DFT results

* Zn$_2$ZrGeN$_4$ (space group Pm): DFT (r2SCAN) net moment 0.0 μB per atom
* CuBiSb$_2$ (space group C2/m): r2SCAN+rVV10 net moment 0.0 μB per atom
* Hg2ZnF6 (space group Cmce): DFT (r2SCAN) net moment 0.0 μB per atom
* VCoRuSi (space group P4/nmm): DFT (r2SCAN) net moment 0.5 μB per atom
* YCuO$_3$ (space group Pnma): r2SCAN+U net moment 0.0 μB per atom
* Cu$_2$FeAlO$_4$ (space group P-3m1): r2SCAN+U net moment 0.0 μB per atom
* BaTa$_5$Ni$_3$ (space group Pbcm): DFT (r2SCAN) net moment 0.0 μB per atom
* Ca$_2$C (space group Fm-3m): DFT (r2SCAN) net moment 0.0 μB per atom
* Ca4MgCdNiS7 (space group R3m): DFT (r2SCAN) net moment 0.0 μB per atom
* MgZnS$_2$ (space group Pna2$_1$): r2SCANh net moment 0.0 μB per atom
* Lu$_3$CuO$_5$ (space group P2$_1$/c): DFT (r2SCAN) net moment 0.0 μB per atom
* Zr$_3$Pd$_4$B$_3$ (space group P321): DFT (r2SCAN) net moment 0.0 μB per atom
* Ti$_3$NbP$_5$ (space group Pmmn): r2SCAN+rVV10 (remark: the magnetic order is undecided) net moment 0.1 μB per atom
* Ni$_2$SeS (space group P-6m2): r2SCAN+rVV10 net moment 0.0 μB per atom
* Cu6ZnO4 (space group I222): r2SCAN+U+rVV10 net moment 0.0 μB per atom
* TiIn$_2$Ge (space group P6$_3$/mmc): DFT (r2SCAN) net moment 0.4 μB per atom